Simulation summary

[r²SCAN] SrLaRu2Si2 [P4mm]: volume = 23 Å³/atom
[r²SCAN] Ga4PdRh3La2 [P-4m2, no. 115]: nearest neighbours (Pd–Ga) = 2.51 Å, nearest neighbours (Rh–Ga) = 2.51 Å, nearest neighbours (La–Rh) = 3.28 Å
[HSE06] PtCuLi2O4 [P2/m, no. 10]: theoretical least direct gap = 3.26 eV, theoretical band gap with spin-orbit coupling = 3.10 eV
[r²SCAN] MnCo5Ga6 [Immm]: log moment slope with log volume = 1.19, hydrostatic bulk modulus = 165 GPa
[r²SCAN] Sn3Ca6SrN2 [Cmmm, no. 65]: electrons per atom (filled shells, Sn 5s) = 1.7, band centre from the Fermi level (filled shells, Sn 5s) = -7.18 eV, electrons per atom (filled shells, Sn 5p) = 3.9, band centre from the Fermi level (filled shells, Sn 5p) = -1.84 eV, electrons per atom (filled shells, N 2p) = 4.9, band centre from the Fermi level (filled shells, N 2p) = -2.13 eV
[r²SCAN] Ni5Ge3 [C2/c, no. 15]: mean Bader charge (Ni) = -0.11 e, mean Bader charge (Ge) = 0.18 e
[r²SCAN] SnCo3Sc2 [P63/mmc, no. 194]: magnetisation = 0.44 T, spin polarisation at Fermi level = 0.0 %
[r²SCAN] ZnIr3Y2 [R-3m, no. 166]: states at the Fermi level per eV per atom of its element (Y 4d) = 0.42, states at the Fermi level per eV per atom of its element (Ir 5d) = 0.71, states at the Fermi level per eV per atom of its element (Zn 3d) = 0.034
[r²SCAN+rVV10] UCs4S5 [I4, no. 79]: nearest neighbours (U–S) = 2.50 Å, nearest neighbours (Cs–S) = 3.38 Å
[r²SCAN+rVV10] Ce2Te5 [Cmcm, no. 63]: sizes of spin moments (with spin-orbit coupling, Ce) = 0.98 μB, net spin moment (with spin-orbit coupling) = 1.94 μB per formula unit
[r²SCAN] Ca2Ge2Si [C2/m, no. 12]: states at the Fermi level = 0.22 per eV per atom
[r²SCAN+rVV10 shifted to the HSE06 gap] Tl2AsOF5 [I4mm, no. 107]: refractive index at 589 nm (across c) = 1.80, refractive index at 589 nm (along c) = 1.76
[r²SCAN] Na4BiIn3S8 [R-3m]: electrons per atom (filled shells, Bi 6s) = 2.0, band centre from the valence band top (filled shells, Bi 6s) = -9.41 eV, electrons per atom (filled shells, Bi 6p) = 2.1, electrons per atom (filled shells, In 5s) = 0.9, band centre from the valence band top (filled shells, In 5s) = -5.97 eV, electrons per atom (filled shells, In 5p) = 1.5
[r²SCAN] In6Ir [P4/mmm, no. 123] (remark: elastically unstable): elastic constant (C11) = 89.9 GPa, elastic constant (C12) = 50.3 GPa, elastic constant (C13) = 45.8 GPa, elastic constant (C33) = 75.2 GPa, elastic constant (C44) = -4.0 GPa, elastic constant (C66) = 14.0 GPa
[r²SCAN] Ni2CeSi2 [I4/mmm, no. 139]: elastic constant (C11) = 237 GPa, elastic constant (C12) = 68.9 GPa, elastic constant (C13) = 100 GPa, elastic constant (C33) = 227 GPa, elastic constant (C44) = 78.8 GPa, elastic constant (C66) = 62.0 GPa
[r²SCAN] Ga3MgCa2 [Cm, no. 8]: volume = 23 Å³/atom